Simulation summary

formula	symmetry	case	functional	remark	result
Co<sub>2</sub>Pt	-	slab cut parallel to the (001) plane, roughly 11 Å in thickness, outermost Co sites occupied by Rh	hybrid DFT (HSE06)	-	work function Φ 5.1 eV
TiGe<sub>3</sub>O<sub>8</sub>	Pmmm, No. 47	Sb incorporated on the Ge sublattice (Sb<sub>Ge</sub>) (site 2 of 3), on 1 of 9 sublattice sites	DD-RSH-CAM	doubtful	computed width of the largest electronic gap close to E<sub>F</sub> 3.521 eV; net spin magnetisation per cell 0.000 Bohr magnetons; largest local magnetic moment (spin contribution) 0.000 Bohr magnetons
BaPd<sub>5</sub>	P6/mmm, No. 191	Cd incorporated on the Pd sublattice (Cd<sub>Pd</sub>) (6-fold site), on 1 of 30 sublattice sites	DFT-PBEsol	-	average DOS within approximately ±0.4 eV of the Fermi level 0.831 states/eV per atom
MnRhPtAl (110) surface	F-43m, No. 216	d<sub>slab</sub> = 8.6 Å	DFT (r2SCAN)	-	average DOS within approximately ±0.2 eV of the Fermi level 0.462 states/eV per atom; spin polarization ratio near the Fermi energy -4.51 %; largest local magnetic moment (spin contribution) 4.189 Bohr magnetons